DFT results

| Formula | Space group | Theory | Result |
|---|---|---|---|
| LaY2ScSb4 | P2/m | r2SCAN+rVV10 | DOS at the Fermi level 0.11 per eV per atom |
| Zr5AlPb2 | I4/mcm | r2SCAN meta-GGA | N(EF) with SOC 0.87 per eV per atom |
| Ba5PtAg | P21/m | r2SCAN meta-GGA | plasma energy 1.40 eV; Fermi-surface rms average of vF 1.92 ×10⁵ m/s; product of resistivity and mean free path 52.5 ×10⁻¹⁶ Ω m²; minimum plasma frequency 1.24 eV; Drude plasma energy (maximum over directions) 1.60 eV; ρλ product along the best axis 40.4 ×10⁻¹⁶ Ω m² |
| Tl2MgNp3O12 | C2/m | HSE06 hybrid DFT | theoretical band gap Eg 2.5 eV |